First-principles data

bare RuAl(110), surface Al atom (bonded to 6 Ru and 2 Al, and to F of the adsorbate; 0.1 Å above the adsorbate-free surface's top heavy atom; one of 2 alike) beside reacted XeF2 (split into Xe (on Ru), F (on Al) and F (on Al and Ru)), coverage 1.00 per nm² by r²SCAN+rVV10 (remark: other products may be lower) -> min. Al-Ru bond distance 2.51 Å, maximum Al–Ru bond length 2.74 Å, minimum Al–Al bond length 2.88 Å, longest Al–Al bond 3.01 Å, r(Al_surf–F_ads) 1.76 Å